Calculated properties

formula & space group & theory & result \\
\hline
rock-salt TiN & Fm-3m & r2SCAN+rVV10 & surface energy γ of the lowest-energy face in its most stable termination 1.82 J/m2; work function ϕ of the energetically favoured termination of the easiest-to-form crystal face 2.81 eV \\
Y3CuO & Cmcm, #63 & GGA-PBEsol & surface energy γ of the lowest-energy face in its most stable termination 1.09 J/m2; work function ϕ of the energetically favoured termination of the easiest-to-form crystal face 3.38 eV \\
BiSc6Se5 & C2/m, #12 & r²SCAN & surface energy γ of the lowest-energy face in its most stable termination 0.42 J/m2; work function ϕ of the energetically favoured termination of the easiest-to-form crystal face 3.39 eV \\
Th2Au2In & P4/mbm, #127 & r²SCAN & surface energy γ of the lowest-energy face in its most stable termination 1.13 J/m2 \\
Lu2Ni2GaGe3 & Immm & r²SCAN & surface energy γ of the lowest-energy face in its most stable termination 1.15 J/m2; work function ϕ of the energetically favoured termination of the easiest-to-form crystal face 4.37 eV \\
ScNbSb & I4/mmm & r2SCAN+rVV10 & surface energy γ of the lowest-energy face in its most stable termination 0.83 J/m2; work function ϕ of the energetically favoured termination of the easiest-to-form crystal face 4.33 eV \\
Ta5Al3C & P6_3/mcm, #193 & r²SCAN & surface energy γ of the lowest-energy face in its most stable termination 2.27 J/m2 \\
RbRh2Sb2 & I4/mmm & r2SCAN+rVV10 & surface energy γ of the lowest-energy face in its most stable termination 0.36 J/m2; work function ϕ of the energetically favoured termination of the easiest-to-form crystal face 2.45 eV \\
V6O13 & C2/m & r2SCAN+rVV10 & surface energy γ of the lowest-energy face in its most stable termination 0.46 J/m2; work function ϕ of the energetically favoured termination of the easiest-to-form crystal face 7.26 eV \\
Y4InN3 & P6_3/mmc, #194 & r²SCAN & surface energy γ of the lowest-energy face in its most stable termination 1.34 J/m2; work function ϕ of the energetically favoured termination of the easiest-to-form crystal face 4.39 eV \\
RuIr2 & P-3m1, #164 & r²SCAN & surface energy γ of the lowest-energy face in its most stable termination 2.23 J/m2; work function ϕ of the energetically favoured termination of the easiest-to-form crystal face 5.28 eV \\
Y2MgRh2 & Immm & r²SCAN & surface energy γ of the lowest-energy face in its most stable termination 0.94 J/m2; work function ϕ of the energetically favoured termination of the easiest-to-form crystal face 3.40 eV \\
Fe2Co13 & P-1 & r2SCAN+rVV10 & surface energy γ of the lowest-energy face in its most stable termination 2.99 J/m2; work function ϕ of the energetically favoured termination of the easiest-to-form crystal face 4.78 eV \\
U2PdC2 & I4/mmm, #139 & r2SCAN+rVV10 & surface energy γ of the lowest-energy face in its most stable termination 1.59 J/m2; work function ϕ of the energetically favoured termination of the easiest-to-form crystal face 3.03 eV \\
LaNiIr & Imma, #74 & r²SCAN & surface energy γ of the lowest-energy face in its most stable termination 1.15 J/m2 \\
Ta2Pd & Fmmm, #69 & r2SCAN+rVV10 & surface energy γ of the lowest-energy face in its most stable termination 1.91 J/m2; work function ϕ of the energetically favoured termination of the easiest-to-form crystal face 4.17 eV \\
ScVGe & I4/mmm, #139 & r²SCAN & surface energy γ of the lowest-energy face in its most stable termination 0.96 J/m2; work function ϕ of the energetically favoured termination of the easiest-to-form crystal face 3.08 eV \\
Ti3Nb2B6 & Cmmm, #65 & r²SCAN & surface energy γ of the lowest-energy face in its most stable termination 2.20 J/m2; work function ϕ of the energetically favoured termination of the easiest-to-form crystal face 3.23 eV \\
LaSnBi & Cmcm, #63 & GGA-PBEsol & surface energy γ of the lowest-energy face in its most stable termination 0.67 J/m2; work function ϕ of the energetically favoured termination of the easiest-to-form crystal face 3.53 eV \\
Sc5Se7 & C2/m, #12 & r²SCAN & surface energy γ of the lowest-energy face in its most stable termination 0.31 J/m2; work function ϕ of the energetically favoured termination of the easiest-to-form crystal face 4.19 eV \\
Zr4SiC3 & P6_3/mmc, #194 & r²SCAN & surface energy γ of the lowest-energy face in its most stable termination 1.90 J/m2; work function ϕ of the energetically favoured termination of the easiest-to-form crystal face 3.28 eV \\
UZr2N3 & Pnma, #62 & r²SCAN & surface energy γ of the lowest-energy face in its most stable termination 1.42 J/m2; work function ϕ of the energetically favoured termination of the easiest-to-form crystal face 2.32 eV \\
Y6CoBi2 & P-62m & r²SCAN & surface energy γ of the lowest-energy face in its most stable termination 0.85 J/m2 \\
Sc3SbS & C2/c, #15 & r²SCAN & surface energy γ of the lowest-energy face in its most stable termination 0.81 J/m2; work function ϕ of the energetically favoured termination of the easiest-to-form crystal face 3.35 eV \\